formula & symmetry & system & method & remark & defect formation enthalpy ΔHf [eV] \\
\hline
Ca4GaSb & P4/mmm, #123 & neutral calcium vacancy, 24-atom cell, from the pure elements & HSE06 & doubtful: it includes the strain energy of another functional's geometry & 1.83 \\